HSE06 predicts that near-interface V_O, monoclinic ZrO2(001) on amorphous SiO2 (6.2 Å from interface 2 in a-SiO2, coordinated by 2 Si) (remark: one site in one model; a metastable level; includes a wider rearrangement of the stack; this method missed its lab check; includes rebonding) has a vertical charge-transition level from 0 to +1, measured from the m-ZrO2 valence-band maximum of 0.07 eV, an ionic relaxation energy in charge state +1 after a vertical transition from charge state 0 of 2.19 eV and a mass-weighted structural difference between the equilibrium geometries in charge states +1 and 0 of 18.4 amu^½ Å.